Simulation summary

Within DFT-r2SCAN, Pb incorporated on the Ga sublattice (2-fold site) in monoclinic ScNiGa4 [#11] (1 in 16) is found to have a density of states within about 0.4 eV of the Fermi energy of 0.290 states/eV per atom.

SbAs2Se6 [C2/c] was studied in DFT (LDA), where its density of states within about 0.4 eV of the Fermi energy equals 0.307 states/eV per atom.

monoclinic Mg2HfTi3O10 [#8] was studied in DFT-HSE06, where its calculated largest spacing between adjacent energy levels near the Fermi level equals 4.707 eV and its calculated energy gap between occupied and unoccupied states equals 4.707 eV.

The (110) surface plane of tetragonal Ta3Mo4Cr [#123] (6.7 Å film) was studied in DFT-HSE06, where its calculated band-gap energy equals 0.00 eV.

Within DFT-PBEsol, tetragonal Zr2NbIn [#123] is found to have an incompressibility of 115 GPa.

Within MS-B86bl, neutral Cu on the Zn site in tetragonal AuCu2Zn [#123] (32-atom cell) is found to have a density of states within about 0.4 eV of the Fermi energy of 0.300 states/eV per atom.

Within DFT-HSE06, Sb incorporated on the Cr sublattice in tetragonal LaCr2Si2C [#123] (1 in 8) (remark: doubtful: the cell isn't fully relaxed) is found to have a ΔE_sub of -0.76 eV.

Within DFT-PBEsol, monoclinic Li2BaCd2SiGe [#12] is found to have an atomic volume of 21.7 Å³ per atom.